According to PBEsol on HSE06 geometries, Pt on Ga's site in zinc-blende GaAs (space group F-43m) (charge -2, spin 1/2, about Cs symmetry, nucleus: Ga with 4 As at 2.43 to 2.47 Å, 3.84 Å from the atom with the most spin, mean of 2 alike) (remark: the isotropic part lacks core polarization) has an isotropic ⁶⁹Ga hyperfine coupling a of 118 MHz and an axial ⁶⁹Ga hyperfine coupling b (A∥ = a + 2b) of 4.88 MHz. According to DD-PBE0 on HSE06 geometries, Pt on Ga's site in wurtzite GaN (space group P63mc) (charge +2, spin 1/2, about Cs symmetry, nucleus: Ga with 4 N at 1.92 to 2.01 Å, 3.21 Å from the atom with the most spin, mean of 4 alike) (remark: the isotropic part lacks core polarization) has an isotropic ⁶⁹Ga hyperfine coupling a of -16.1 MHz and an axial ⁶⁹Ga hyperfine coupling b (A∥ = a + 2b) of -0.73 MHz. At the DD-PBE0 on HSE06 geometries level, Fe on Ga's site next to N on O's site in beta-Ga2O3 (space group C2/m) (charge +1, spin 5/2, on the Ga site with 6 O at a mean 2.00 Å and the O site with 3 Ga at a mean 1.87 Å, about Cs symmetry, nucleus: Ga with 3 O at 1.83 to 1.86 Å and 1 N at 1.96 Å, 3.39 Å from the atom with the most spin, mean of 2 alike) (remark: the isotropic part lacks core polarization) shows an isotropic ⁶⁹Ga hyperfine coupling a of 2.67 MHz and an axial ⁶⁹Ga hyperfine coupling b (A∥ = a + 2b) of 0.55 MHz. At the PBEsol on HSE06 geometries level, W on In's site next to a vacancy of In in InGaZnO4 (space group P2/m) (Ga and Zn ordered in rows, charge -1, spin 1/2, on the In site with 6 O at a mean 2.19 Å and the In site with 6 O at a mean 2.19 Å, about C1 symmetry, nucleus: Ga with 5 O at 1.87 to 2.17 Å, 3.57 Å from the atom with the most spin) (remark: sensitive to the k-mesh; the isotropic part lacks core polarization) shows an isotropic ⁶⁹Ga hyperfine coupling a of 54.2 MHz and an axial ⁶⁹Ga hyperfine coupling b (A∥ = a + 2b) of 2.44 MHz.